Computed values

* a-InGaZnO$_4$ model prepared by cooling at 270 K/ps, O atom (neighbours In at 2.06 Å (which has 4 O), In at 2.09 Å (6 O), Zn at 2.14 Å (5 O); 3.47 Å from the defect) at an O vacancy holding one H (charge 0; as H on metal; the missing O was bonded to 1 In, 1 Ga and 1 Zn; nearest metals Zn at 1.7 Å, In at 2.1 Å, Ga at 2.5 Å, Zn at 3.2 Å and Zn at 3.5 Å): DFT-r2SCAN (remark: not checked against measurements; a learned potential made the glass; this form is never the stable one in HSE06) isotropic hyperfine interaction constant of the ¹⁷O nucleus -64.0 MHz, smallest-magnitude principal value of the ¹⁷O hyperfine tensor -41.0 MHz, intermediate-magnitude ¹⁷O A-tensor principal component -42.0 MHz, ¹⁷O HFC tensor principal value of greatest magnitude -108 MHz